Task: estimate the r2SCAN meta-GGA result for Sc2GaAs (Cmcm).
Answer: Bader volume averaged over Sc sites 11.9 Å³, Bader volume averaged over Ga sites 26.4 Å³ and Bader volume averaged over As sites 31.4 Å³

Q: What does r2SCAN meta-GGA give for GdCuSn (P63mc)?
A: The Drude plasma energy ħΩ_p is 1.67 eV, the RMS Fermi velocity is 4.78 ×10⁵ m/s, the electrical resistivity times electron MFP is 97.4 ×10⁻¹⁶ Ω m², the ħω_p,min is 1.22 eV, the ω_p,max is 1.85 eV and the best-axis ρλ is 83.9 ×10⁻¹⁶ Ω m².